Calculated properties

Rb4HfO2(O2)2 (space group P21212) was studied in HSEsol, where its volume equals 19.1 Å³/atom.
BaSi2-type SrGe<sub>2</sub> was studied in r2SCAN+rVV10, where its net magnetic moment equals 0.00 μB/atom.
trigonal Y<sub>3</sub>AgCu<sub>2</sub>Se<sub>6</sub> (space group No. 157) was studied in r²SCAN, where its formation energy equals -1.41 eV/atom.
tetragonal TaW<sub>2</sub>ReAs (space group No. 129) was studied in r²SCAN, where its net magnetic moment equals 0.00 μB/atom.
monoclinic CaSi<sub>4</sub>O<sub>9</sub> (space group No. 4) was studied in r²SCAN, where its calculated band gap equals 5.49 eV.
The (101) surface of K2(NO2)(NO3) (space group P21/m) was studied in r²SCAN, where its surface energy equals 0.18 J/m2.
Within r²SCAN, cubic Nb<sub>2</sub>Co<sub>3</sub>Rh<sub>3</sub> (space group No. 229) is found to have a formation energy of -0.28 eV/atom.
Within r²SCAN, BaPd4Ge12 (space group Im-3) is found to have a volume of 19.5 Å³/atom.